Calculated properties

Sc3Au2Ga4 (C2/m) by SG4 -> calculated energy band gap 0.0 eV
AgCu6 (100) (Immm), 5.3 Å film by HSE -> calculated energy band gap 0.0 eV
Mg2Cd4TeSe5 (P1) by GGA-PBEsol -> calculated energy band gap 1.0 eV
Ti3CN2 (110) (Cmcm), 8.0 Å film by r²SCAN -> calculated energy band gap 0.0 eV
MgZn2HgSe2Te2 (Pm) by HSE -> calculated energy band gap 1.4 eV
hexagonal K3Bi (P63/mmc), (0001) surface, 5.4 Å film by r²SCAN -> calculated energy band gap 0.6 eV
TaWMo3S10 (Cm) by HSE06+D3(BJ) -> calculated energy band gap 0.0 eV
Ni6SnTe2 (I4mm) by HSE -> calculated energy band gap 0.0 eV
WOF3 (Cmcm) by HSE -> calculated energy band gap 0.0 eV
La2Sb4O8BrCl (I4/mmm) by HSE -> calculated energy band gap 1.3 eV
Ti3Fe (Pm-3n) by GGA-PBEsol -> calculated energy band gap 0.0 eV
CaMgAuIn (010) (Cmc21), 10.4 Å film by TM -> calculated energy band gap 0.0 eV
MgCdZnSe3 (P3m1), (11-20) surface, 6.2 Å film by HISS -> calculated energy band gap 3.3 eV
PtNi2Ga (I-4m2) by optB88-vdW -> calculated energy band gap 0.0 eV
V4W5 (C2/m), (001) surface, 6.5 Å film by HSE -> calculated energy band gap 0.0 eV
potassium manganese trichloride (P4/mbm) by HSE06+SOC (remark: not the ground state) -> calculated energy band gap 3.9 eV